DFT-PBEsol run on 4H-Ag (P63/mmc), at 7.5 GPa finished: volume strain ε_V = -5.314 %